{"formula": "Mg₃I₅Cl", "sg": "#157", "xc": "rev-vdW-DF2", "electron effective mass [electron masses]": 0.26}
{"formula": "omega-phase titanium", "xc": "PBE", "density of states within about 0.2 eV of the Fermi level [states/eV per atom]": 0.949, "mean Fermi velocity [10⁵ m/s]": 2.301}